Computed values

At the rev-vdW-DF2 level, ThCr2Si2-type Ru₂BaAs₂ (101) (space group #139) (d_slab = 11.8 Å) shows a surface energy per unit area of 1.37 J/m2.

At the OFR2 level, a Ce-on-Ba substitution (Ce_{Ba}) in tetragonal MoBaO₄ (1 out of 4) shows a net μ_spin per cell of 2 Bohr magnetons and a largest local magnetic moment (spin contribution) of 0.995 Bohr magnetons.

At the DFT-PBEsol level, NpS₂ (001) (space group #129) (d_slab = 14.9 Å) shows a surface energy per unit area of 0.61 J/m2.

According to PBEsol+U, SnTiCo₂O₆ (space group #146) (remark: doubtful: it includes the strain energy of another functional's geometry) has a mixing energy relative to CoTiO₃ and CoSnO₃ in the R3̄ structure of 24.00 meV/atom.

According to PET-OMat-S (machine-learned potential), Ru₇TiTa₄ (space group #156) has a bulk modulus K of 238 GPa.

At the DFT (r2SCAN) level, a neutral interstitial O atom (Oᵢ) in ZnPd₃Pt₃ (space group #176) (28-atom supercell) shows an electronic density of states near the Fermi level (within about 0.4 eV) of 1.096 states/eV per atom.

According to DFT-PBEsol, Ga₂BaGe₂ (space group #63) has a volume of 23.5 Å3/atom.

According to vdW-DF3-opt1, Pb₆AgZnLa₁₀ (space group #162) has an electronic density of states near the Fermi level (within about 0.4 eV) of 1.072 states/eV per atom.